DFT results

We ran HSE06 on r2SCAN geometries on an O atom (bonded to 1 Ga and 3 Zn at 1.82 to 2.25 Å) in amorphous Ga-Zn mixed oxide with a molar Ga-to-Zn ratio of 1:1 (defect-free, quenched sample 7) (remark: such values missed their lab check; a learned potential made the glass) and found that its NQCC C_Q for ¹⁷O is -3.67 MHz. We ran HSE06 on r2SCAN geometries on an O atom (bonded to 3 In at 2.08 to 2.13 Å) in In-Ga-Zn oxide (amorphous, 2:1:3 metal atomic ratio) (defect-free, quenched sample 5) (remark: such values missed their lab check; a learned potential made the glass) and found that its NQCC C_Q for ¹⁷O is 6.10 MHz. We ran r2SCAN on an O atom (bonded to 3 In; to 3 In and 1 Zn without the defect; 1.98 Å from the defect) at interstitial H (charge -1; as a hydroxyl; nearest metals In at 2.4 Å, In at 2.5 Å, Zn at 2.6 Å, Zn at 2.8 Å and In at 3.0 Å) in amorphous In-Zn oxide (In:Zn = 1:3) (remark: such values missed their lab check; a learned potential made the glass; it may ionize in a larger cell; metals trap two of the electrons, and in HSE06 such forms are almost never as stable as charge +1; the sign means little, as η is near 1) and found that its NQCC C_Q for ¹⁷O is 3.89 MHz and its electric field gradient asymmetry parameter is 0.90. We ran HSE06 on r2SCAN geometries on an O atom (bonded to 2 In and 1 Ga at 1.99 to 2.14 Å) in amorphous In-Ga mixed oxide with a molar In-to-Ga ratio of 1:2 (defect-free, quenched sample 3) (remark: such values missed their lab check; a learned potential made the glass) and found that its NQCC C_Q for ¹⁷O is 6.18 MHz.